FeB-type HfSi in Pnma | r²SCAN | B_0: 159 GPa
Sc3InO in P63/mmc | r²SCAN | B_0: 101 GPa